{"formula": "SiHCl3 adsorbed on Si-terminated tetragonal WSi2(112) precovered with 4.8 CH3 per nm²", "case": "1.24 nm² cell", "xc": "rev-vdW-DF2", "maximum Cl–Si bond distance in the adsorbate [Å]": 2.05, "length of the Si–H bond in the adsorbed state [Å]": 1.48}
{"formula": "SiCl4 on N(CH3)2-covered C54 TiSi2(111) (Si-terminated, initially 3.7 N(CH3)2/nm²)", "case": "supercell area of 1.36 nm²", "xc": "rev-vdW-DF2", "maximum Cl–Si bond distance in the adsorbate [Å]": 2.04}